compound	space group	case	functional	remark	dNN(Na–P) at q = +1 [Å]	displacement of Na from the lattice site in charge state +1 [Å]
zinc-blende aluminum monophosphide	F-43m	Na at the Al position (Na_{Al})	DFT (r2SCAN)	this charge state isn't settled	2.75	0.80